DFT results

DFT (PBEsol) run on SnGe₇S₂Se₆ in No. 6, ε_biax = -0.8% in the (001) plane finished: harmonic mean of the directional hole effective masses = 0.456 m_0
DFT-LDA run on Al₂Ga₄SbPAs₄ in No. 5, (001) plane strained biaxially by +2%, remaining dimensions unchanged (remark: doubtful: the gap is so narrow that the bands may be inverted) finished: harmonic mean of the directional hole effective masses = 0.062 m_0